DFT results

crystal	space group	theory	total magnetic moment per atom [μB per atom]
Tl2UBr5Cl	I4mm	r²SCAN+rVV10	0.00
Ba2GdTaO6 (barium gadolinium tantalum oxide)	C2/m	r2SCAN	0.70
BaIr2Cu intermetallic	R3m	r2SCAN	0.25
La2FeIn8 intermetallic	P4/mmm	r2SCAN	0.00
Co4AsP3	Pm	r2SCAN	0.15
Sr6In2ON	Fm-3m	r²SCAN+rVV10	0.00
Y3Fe7Co2 intermetallic	R-3m	r2SCAN	1.52
Y6In2C (yttrium indium carbide)	Fm-3m	r2SCAN	0.11
SrRu2O6	P63/mcm	r2SCAN	0.00
CrF5 (chromium fluoride)	C2/c	r²SCAN+U+rVV10	0.17
VFe6Co intermetallic	P4/mmm	r2SCAN	1.88
HfTiCoCu intermetallic	F-43m	r2SCAN	0.03
Rb3U2TiS6 (rubidium uranium titanium sulfide)	C2/m	r²SCAN+rVV10	0.58
RbWCl6 (rubidium tungsten chloride)	C2/c	r²SCAN+U+rVV10	0.00
GdCrOSe2	C2/m	r2SCAN	0.00
EuSn(PO4)2	C2/m	r2SCAN	0.58